| Compound | Symmetry | Case | Method | Workfunction [eV] |
|---|---|---|---|---|
| Ba2Sr6Ca | C2/m | (100) surface, 18.7 Å film | r2SCAN+SOC | 2.46 |
| RuCo2Al | Fm-3m | (110) surface, 4.1 Å film | DFT (PBEsol) | 4.88 |
| PtB | - | (100) surface slab, with a thickness of about 8 Å | DFT (PBEsol) | 5.20 |
| In₂AlSb₃(001) | Pmmn, orthorhombic | film thickness 10.5 Å | r2SCAN meta-GGA | 4.33 |
| FeRh₃Al₂(101) | P4/mmm, tetragonal | film thickness 8.4 Å | N12 | 3.92 |
| V₁₀Mn(100) | C2/m, monoclinic | film thickness 13.7 Å | r2SCAN meta-GGA | 3.86 |
| TaWS4 | Pmmn | sheet, 2 layers | HSE06+D3(BJ) | 6.10 |
| Ag₂In(001) | Cmcm, orthorhombic | film thickness 12.0 Å | DFT (PBEsol) | 4.37 |